DFT results

monoclinic sodium hexasulfide [P21/c, No. 14] by r²SCAN shifted to the HSE06 gap → RI (long-wavelength limit) 2.44, ε_inf 5.96, refractive index at a wavelength of 589 nm 3.06, long-wavelength birefringence 0.564, Δn(589 nm) 1.318, absorption threshold for vertical transitions at α = 1 μm⁻¹ 1.43 eV